Simulation summary

## TaPdAu (Imm2)
r²SCAN results
abs(CQ) for Pd: 45.4 MHz
highest Pd NQR frequency: 13.3 MHz

## tetragonal NbNi6Ga (#123)
r²SCAN results
abs(CQ) for Ga: 0.780 MHz
highest Ga NQR frequency: 0.390 MHz

## BaCa4Ge3 (P4/mmm)
r²SCAN results
abs(CQ) for Ca: 0.491 MHz
highest Ca NQR frequency: 0.095 MHz

## orthorhombic manganese aluminum germanide (#62)
r²SCAN results
abs(CQ) for Al: 6.00 MHz
highest Al NQR frequency: 1.79 MHz
principal EFG component Vzz at the Ge site: 4.41 ×10²¹ V/m²
(Vxx − Vyy)/Vzz at the Ge site: 0.98
abs(CQ) for Ge: 20.9 MHz
highest Ge NQR frequency: 3.19 MHz

## monoclinic RbHgGeSe3 (#12)
r2SCAN+rVV10 results
abs(CQ) for Ge: 32.3 MHz
highest Ge NQR frequency: 5.32 MHz

## trigonal HfVI6 (#162)
r2SCAN+U+rVV10 results
abs(CQ) for V: 0.025 MHz
highest V NQR frequency: 0.005 MHz
principal EFG component Vzz at the I site: -26.7 ×10²¹ V/m²
(Vxx − Vyy)/Vzz at the I site: 0.47
abs(CQ) for I: 445 MHz
highest I NQR frequency: 128 MHz

## tetragonal MnNiCu2 (#123)
r²SCAN results
abs(CQ) for Ni: 5.08 MHz
highest Ni NQR frequency: 2.54 MHz
principal EFG component Vzz at the Cu site: 1.54 ×10²¹ V/m²
(Vxx − Vyy)/Vzz at the Cu site: 0.07
abs(CQ) for Cu: 8.21 MHz
highest Cu NQR frequency: 4.11 MHz

## Zr2N (P42/mnm)
r²SCAN results
abs(CQ) for N: 0.072 MHz
highest N NQR frequency: 0.065 MHz

## rhombohedral Bi2MgSe4 (#166)
r2SCAN+rVV10 results
abs(CQ) for Bi: 13.2 MHz
highest Bi NQR frequency: 2.19 MHz

## tetragonal SrCa2GaN (#123)
r2SCAN+rVV10 results
abs(CQ) for Ca: 10.2 MHz
highest Ca NQR frequency: 2.19 MHz
principal EFG component Vzz at the Ga site: -6.48 ×10²¹ V/m²
(Vxx − Vyy)/Vzz at the Ga site: 0.89
abs(CQ) for Ga: 26.8 MHz
highest Ga NQR frequency: 15.0 MHz

## hexagonal HfMnGe (#189)
r²SCAN results
abs(CQ) for Mn: 7.05 MHz
highest Mn NQR frequency: 1.93 MHz

## monoclinic CaMg2SnCl8 (#10)
r2SCAN+rVV10 results
abs(CQ) for Mg: 2.29 MHz
highest Mg NQR frequency: 0.685 MHz
principal EFG component Vzz at the Sn site: 1.54 ×10²¹ V/m²
(Vxx − Vyy)/Vzz at the Sn site: 0.15